Computed values

When an In atom (bonded to 6 O; 3.45 Å from the defect) at interstitial H (charge -1; as a hydroxyl; nearest metals In at 2.5 Å, In at 2.6 Å, In at 2.8 Å, In at 2.9 Å and In at 3.3 Å) in glassy In2O3 is calculated with r2SCAN (remark: such values missed their lab check, which had only other elements; a learned potential made the glass; it may ionize in a larger cell; metals trap two of the electrons, and in HSE06 such forms are almost never as stable as charge +1), the ¹¹⁵In quadrupolar coupling constant C_Q is -225 MHz and the quadrupolar asymmetry parameter η_Q is 0.35.